Computed values

We ran HSE06-D3(BJ)//r²SCAN+rVV10 on the reaction Si-H* + PH3 → Si-PH2* + H2 on Si(110), with one H on each top Si atom (1.25 nm² cell) (remark: r2SCAN+rVV10 missed its lab check on barriers) and found that its reaction barrier from the adsorbed state is 2.20 eV and its transition-state energy referenced to the reactants at infinite separation is 1.99 eV.
When the reaction O-H* + Si2H6 → O-SiH2(SiH3)* + H2 (first ligand exchange) on amorphous SiO2 with 4.1 OH per nm² (1.45 nm² cell) is calculated with r²SCAN+rVV10 (remark: this method missed its lab check on barriers; one patch of a glass that a learned potential made), the reaction barrier with respect to the adsorbed initial state is 1.57 eV, the E(TS) − E(separated reactants) is 1.05 eV, the Ea,rev (from adsorbed products) is 2.06 eV and the overall energy barrier including desorption (largest rise from any state to a subsequent one) is 1.57 eV.
We ran r²SCAN+rVV10 on the etch step H(g) → H (on the site's neighbour Si), with the surface's Ge-Si parted (the first reaction of H• near the Si-Si back bond of (*GeF)(*Si)2SiF) on (2×1)-reconstructed Si₀.₅Ge₀.₅(100) surface with each dimer atom terminated by one fluorine atom (at a site with one Si that starts bonded to Si at 2.35, Ge at 2.40, Ge at 2.40 and Ge at 2.40 Å, 1.22 nm² cell) (remark: this method missed its lab check on barriers; another bond may react more easily; no saddle was found; one random arrangement of the alloy; semilocal DFT tends to lower or remove radicals' barriers) and found that its ΔE‡ relative to the initial state of the path is 0.00 eV.
When the reaction N-H* + Si2Cl6 → N-SiCl3* + SiHCl3 (first ligand exchange; SiCl3 = trichlorosilyl) on NH₂/NH-terminated β-Si₃N₄(0001) (6.0 NH₂ nm⁻², 6.0 NH nm⁻²) (1.50 nm² slab cell) is calculated with rev-vdW-DF2//r²SCAN+rVV10 (remark: r2SCAN+rVV10 missed its lab check on barriers; a higher saddle may lie on the way; other bonds change too), the energy barrier measured from the adsorbed state is 1.23 eV and the overall energy barrier including desorption (largest rise from any state to a later one) is 1.23 eV.